## TiF4/Al-terminated Al3Ti(110) with an H precoverage of 17.1 nm⁻², 1.4 nm² cell
rev-vdW-DF2 results
remark: the search may have missed a lower arrangement of the layer
shortest bond from adsorbate F to surface Al: 1.83 Å
longest Ti-F bond length within the adsorbate: 2.01 Å